When LaYNi2Ge4 (#38) (+0.75% isotropic strain within the (001) plane) is calculated with r2SCAN, the lattice parameter a is 4.206 Å, the b lattice parameter is 4.249 Å, the c-axis lattice parameter is 16.64 Å, the crystallographic density D_x is 7.102 g cm⁻³, the average nearest-neighbor distance is 2.545 Å and the minimum first-shell distance around La is 3.189 Å.
We ran PBEsol+DMFT on Ca3NiMnO6 (#167) (-3.6% isotropic strain within the (11-20) plane) (remark: not the ground state) and found that its calculated energy gap is 2.39 eV.
When AuCuFe2O4 (#187) (+1.2% isotropic strain within the (0001) plane) is calculated with SCAN+rVV10, the V/N is 11.8 Å3/atom.
We ran HSE06 on Mg2Ga2O5 (#194) (at the lattice parameters of Mg2In2O5) and found that its calculated energy gap is 2.70 eV.
When BaMgF2 (#166) is calculated with PBEsol, the ΔH_f is -2.68 eV atom⁻¹.
When YNiAl4Ge2 (#166) is calculated with PBEsol, the V/N is 18.2 Å3/atom.
We ran HSE06 on BaLaBiZrO6 (#146) and found that its ΔH_f is -2.82 eV atom⁻¹.
We ran vdW-DF3-opt1 on CrN2 (P-6m2) and found that its V/N is 7.8 Å3/atom.
We ran BEEF-vdW on Pt5NiSnSi2 (#119) and found that its V/N is 16.9 Å3/atom.
We ran r2SCAN+D3(BJ)-ATM on BaCuSO (#47) (+1.5% strain applied along the [001] axis) and found that its V/N is 19.9 Å3/atom.
When ordered Zr2.5Ti0.5GaC (#38) is calculated with AM05, the calculated energy gap is 0.00 eV.
We ran SCAN0 on Ag2GeTe3 (#36) (-3% isotropic strain within the (100) plane) and found that its calculated minimum vertical band gap is 1.478 eV.